DFT results

Rh_Nb in B-niobium pentoxide (C2/c, monoclinic) was studied in r²SCAN with HSE06 band edges (remark: a charge may not be stable; such peaks were too low in GaN), where its PL peak position for radiative electron capture by the 0 charge state equals 1.37 eV.
Within r²SCAN with HSE06 band edges, Se on O's site in WO3 (P21/c) (on the 4e site with 2 W neighbours at a mean 1.97 Å) (remark: a lower state may be missing; such peaks were too low in GaN) is found to have a free-to-bound emission peak (radiative hole capture, initial q = 0) of 1.48 eV.
Ti on Zn's site in MgZn7Se8 (F-43m) (an ordered alloy, on the 4b site with 4 Se neighbours at a mean 2.47 Å) was studied in r²SCAN with HSE06 band edges (remark: such peaks were too low in GaN; this method missed its lab check on levels), where its free-to-bound emission peak (radiative hole capture, initial q = 0) equals 1.19 eV.
Cr_Cd in CdTe (cadmium telluride) was studied in r²SCAN+rVV10 with HSE06 band edges (remark: such peaks were too low in GaN; this method missed its lab check on levels), where its PL peak position for radiative electron capture by the +1 charge state equals 1.00 eV.
Within r²SCAN with HSE06 band edges, Re_Al in magnesium aluminate spinel (Fd-3m, cubic) (remark: such peaks were too low in GaN) is found to have a free-to-bound emission peak (radiative hole capture, initial q = 0) of 3.47 eV.